| crystal | case | method | remark | result |
|---|---|---|---|---|
| gallium zinc oxide (amorphous, 2 Ga per 1 Zn) | O atom (of a hydroxyl; neighbours Ga at 1.85 Å (which has 4 O), Ga at 1.97 Å (4 O); H at 0.984 Å; 0.98 Å from the defect) at interstitial H (charge -1; as a hydroxyl; nearest metals Ga at 2.5 Å, Ga at 2.5 Å, Zn at 2.9 Å, Ga at 3.0 Å and Ga at 3.2 Å) | DFT-r2SCAN | not checked against measurements; a learned potential made the glass; metals trap two of the electrons, and in HSE06 such forms are almost never as stable as charge +1; includes a lasting rearrangement of the glass; without the cell's charged background, about 0.2 eV higher per unit of positive charge; with the core hole its sign may differ | initial-state chemical shift of the O 1s binding energy from its mean in the defect-free film 0.93 eV; O 1s binding energy shift without final-state effects, relative to the same atom in the absence of the defect 0.62 eV |
| all-amorphous Al2O3-on-SiO2 stack | O atom (bonded to 1 Si at 1.71 Å and 2 Al at 1.84 to 2.07 Å; 4.3 Å from the defect's centre; 0.9 Å into the amorphous Al2O3 from the interface) at an O vacancy (charge +2; 0.5 Å into the amorphous SiO2 from the interface) in a stack | PBEsol ΔSCF on HSE06 geometries | atoms' shifts narrowly missed their lab check; one small model of the interface | EB − ⟨EB⟩ for O 1s (average taken inside the amorphous Al2O3 without the defect) 2.09 eV; initial-state O 1s CLS vs. the mean line of the defect-free a-Al2O3 interior 2.17 eV; total minus initial-state O 1s BE shift, both measured from the mean line inside the amorphous Al2O3 with the defect absent -0.08 eV |
| reaction Ru(C6H6)(tmm)* → Ru(C6H6)* + tmm* on Ru(0001) | tmm: trimethylenemethane | harmonic transition-state theory on RPBE//rev-vdW-DF2 | the path may rise further; only an estimate, as no saddle converged | log10 of the reverse reaction rate per site in s⁻¹ at unit coverages and 300 °C -30.3; reactive sticking coefficient at 300 °C (log10) -26.6 |
| formation of W(O)2(OH)(NH2) and W(O)2(OH)2 from NH3 and W(O)2(OH)(OW(O)2(OH)) in an aqueous medium | undissociated molecules at 1 mol/L in pure water, no explicit solvent | DLPNO-CCSD(T)/CBS//B3LYP-D4 plus ωB97M-V/SMD solvation | checked against only a few measurements | ΔG of reaction (25 °C) 13.4 kJ mol⁻¹ |
| silyl-transfer reaction MoOCl4 + SiH2Cl2 → MoO(SiHCl2)Cl3 + HCl in the gas phase | - | ωB97X-D3(BJ) | - | Mo-Si distance (new bond, first product) 2.55 Å; Mayer bond order between the newly bonded Mo and Si atoms in the first product 0.83; Hirshfeld partial charge on the Mo atom of the first product 0.69 e; r_H–Cl (new bond in product 2) 1.28 Å; H-Cl Mayer BO (bond formed, product 2) 0.99 |
| Si2N2O on (001)-oriented Si | Si dangling bond (backed by three Si, a centre of the Pb family) near the interface, 0.9 Å into the Si from interface 1, Fermi level at the VBM of Si, against H2 molecules | HISS | one site in one model; not checked against measurements | defect formation energy at charge +1, measured from the H-passivated configuration of the site 0.86 eV; defect formation energy at charge 0, measured from the H-passivated configuration of the site 1.05 eV; defect formation energy at charge -1, measured from the H-passivated configuration of the site 2.45 eV |
| an adatom of Co on free-standing monolayer 2H-MoSe2 | - | rev-vdW-DF2 | such values missed their lab check | (+/0) CTL above the VBM 0.25 eV; (+/0) CTL below the CBM 1.24 eV; absolute (+1/0) transition level (vacuum level = 0) -5.28 eV; (0/−) CTL above the VBM 1.15 eV; (0/−) CTL below the CBM 0.34 eV; absolute (0/-1) transition level (vacuum level = 0) -4.38 eV |
| a free-standing (111) film of 5 cation layers cut from monoclinic (P21/c) HfO2 | with 2 H2O taken up on each face per 49 Å² cell | r²SCAN+rVV10 | not checked against measurements | mean cation–O bond length for 2-coordinate O at the surface 2.06 Å; mean Bader charge of 2-coordinate oxygen at the surface -1.31 e; mean cation–O bond length for 3-coordinate O at the surface 2.12 Å; mean Bader charge of 3-coordinate oxygen at the surface -1.32 e; mean cation–O bond length for 4-coordinate O at the surface 2.19 Å; mean Bader charge of 4-coordinate oxygen at the surface -1.35 e |
| polar Pca2₁ Hf0.5Zr0.5O2 containing Gd on 6.25% of cation sites together with compensating O-site vacancies on 1.56% of O sites | (111) film at 0% biaxial strain, one quasi-random Hf15Zr15Gd2O63 cell, uniform polarization reversal with oxygen crossing the cation planes, through Pbcm | DFT-r2SCAN | not checked against measurements | polarization reversal barrier 154.6 meV per formula unit; ΔE(reversed − initial), same dopant site occupancy 4.2 meV per formula unit; c-axis spontaneous polarization, half the polarization change on switching 67.4 μC cm⁻² |
| aqueous cleavage of the Si-C bond of Si(OH)3-CH2Cl (a cluster model of a low-k film, as made or after a plasma) by OH⁻ | 3 further explicit waters, etchant at 1 mol/L, associative path | ωB97M-V/SMD//B3LYP-D4 | this method missed its lab check | Gibbs free energy barrier at 25 °C (largest rise from the reactants or any preceding minimum) 92.2 kJ mol⁻¹; decadic logarithm of the Eyring–Polanyi rate per bond in s⁻¹ at 25 °C with etchant at 1 mol dm⁻³ -3.4; base-10 logarithm of the second-order rate constant per bond in L/(mol·s) from the Eyring equation at 25 °C and infinite dilution -1.1 |
| isolated neutral Re–Re diatomic system | lowest electronic state found, relative to the separate atoms | scalar-relativistic MP2 | not checked against measurements; lacks spin-orbit coupling, which matters here; far from CCSD(T), as second order isn't enough | interatomic potential at 1.5 Å 15.30 eV; interatomic potential at 1.6 Å 5.191 eV; interatomic potential at 1.8 Å -5.131 eV; interatomic potential at 2 Å -9.429 eV |
| non-crystalline In–Ga–Zn oxide with [In]:[Ga]:[Zn] = 1:2:1 | O atom (bonded to 3 Ga; 3.26 Å from the defect) at an O vacancy (charge 0; the missing O was bonded to 2 Ga and 1 Zn; nearest metals Zn at 1.6 Å, Ga at 1.6 Å, Ga at 1.6 Å, Ga at 3.1 Å and Ga at 3.3 Å) | HSE06 on r²SCAN geometries | such values missed their lab check; a learned potential made the glass | C_Q (e²qQ/h) of ¹⁷O 5.89 MHz |